Calculated properties

| Formula | Space group | Functional | Voigt–Reuss–Hill shear modulus [GPa] | E_VRH [GPa] | νH | Aggregate compressional wave velocity VP [km/s] | Isotropic aggregate VS [km/s] | ΘD (elastic) [K] |
|---|---|---|---|---|---|---|---|---|
| Mg2GeSiN4 | Pmn21 | PET-OMAD-S (machine-learned potential) | 83.64 | 214.0 | 0.280 | 8.472 | 4.686 | 694.9 |